First-principles data

Calculations on rhombohedral GeS (germanium(II) sulfide) (R3m) (uniaxially strained by +2% along [0001], zero transverse strain) with DFT (PBEsol) yield an average distance from each atom to its closest neighbor of 2.548 angstrom and a smallest first-neighbour distance of germanium of 2.548 angstrom.

Calculations on cubic perovskite LaCuO3 (starting from the P4/mmm structure) with r2SCAN meta-GGA yield a density of states N(E) averaged over approximately E_F ± 0.2 eV of 0.220 states/eV per atom and a relative total energy (R-3c phase taken as zero) of 16.77 meV per atom.

Calculations on trigonal InGaAl2N4 (P3m1) (under uniaxial strain of +2% in the [0001] direction) with DFT (PBE) (remark: doubtful) yield a ⟨ε_∞⟩ of 6.021 and a static refractive index n(0) averaged over directions of 2.454.

With Tersoff (force field), we obtain for GeSi7 (Pmm2) (at 4 GPa) (remark: without LO-TO splitting) an ω_max(Γ) of 559 cm⁻¹.